{"formula": "SrIrBN", "sg": "P4/nmm", "case": "substitutional oxygen on the nitrogen site, site fraction 1/8", "xc": "r2SCAN", "substitutional energy [eV]": -3.95}
{"formula": "Ba4Sb3", "sg": "I-43d", "case": "substitutional strontium on the barium site, site fraction 1/16", "xc": "LAK", "remark": "doubtful: it includes the strain energy of another functional's geometry", "substitutional energy [eV]": 0.19}
{"formula": "alpha-Mg2C3", "case": "substitutional yttrium on the magnesium site, site fraction 1/16", "xc": "PBEsol", "substitutional energy [eV]": -0.20}
{"formula": "Co2AsO4Cl", "sg": "P2_1/m", "case": "substitutional silicon on the arsenic site, site fraction 1/4", "xc": "r2SCAN+rVV10", "substitutional energy [eV]": -3.91}
{"formula": "Cs2TaBrI5", "sg": "I4mm", "case": "Te substituting for Br, 1 in 4", "xc": "LDA", "remark": "doubtful: it includes the strain energy of another functional's geometry", "substitutional energy [eV]": 1.51}
{"formula": "hexagonal Mn3Sn", "case": "substitutional indium on the tin site, site fraction 1/6", "xc": "PET-OMat-S (machine-learned potential)", "substitutional energy [eV]": 0.77}
{"formula": "Ca2MgAu3Al4", "sg": "C222", "case": "substitutional tin on the aluminum site (site 3 of 3), site fraction 1/12", "xc": "r2SCAN", "substitutional energy [eV]": -0.24}
{"formula": "KHgC2N2I", "sg": "Cmcm", "case": "substitutional barium on the potassium site, site fraction 1/6", "xc": "r2SCAN+rVV10", "remark": "doubtful", "substitutional energy [eV]": -0.64}
{"formula": "LaCoBN", "sg": "P4/nmm", "case": "substitutional aluminum on the boron site, site fraction 1/8", "xc": "vdW-DF-C09", "remark": "doubtful: it includes the strain energy of another functional's geometry", "substitutional energy [eV]": 1.41}
{"formula": "SrZn2Al5", "sg": "Immm", "case": "substitutional thallium on the aluminum site (7-fold site), site fraction 1/20", "xc": "r2SCAN", "substitutional energy [eV]": 0.65}
{"formula": "TlSbSe2", "sg": "P1", "case": "S substituting for Se (site 1 of 8), 1 in 16", "xc": "PET-OMat-S (machine-learned potential)", "substitutional energy [eV]": 0.00}
{"formula": "La3RhAl3Sn2", "sg": "P31m", "case": "In substituting for Sn, 1 in 6", "xc": "PBEsol", "substitutional energy [eV]": 0.67}